| formula | space group | method | formation energy [eV per atom] |
|---|---|---|---|
| Fr<sub>2</sub>NiP<sub>2</sub> | #63 | r²SCAN+rVV10 | -0.5 |